Computed values

RuNb4Ta4 (R3), (21-31) surface plane | r²SCAN+rVV10 | γ_surf: 3.07 J m-2